Simulation summary

r²SCAN molecular dynamics predicts that the recoil ejection of S from the surface of S-modified Cu(110) (8.4 S nm⁻² added to the bare surface) (single trajectory, topmost S bonded to 4 Cu atoms of the slab and given 6.292 eV of kinetic energy along the outward normal, 0.72 nm² supercell, T = 0 K) has a force pulling the S back (at 96.49 fs) of 0.68 eV/Å and a force pulling the S back (at 133.91 fs) of 0.25 eV/Å.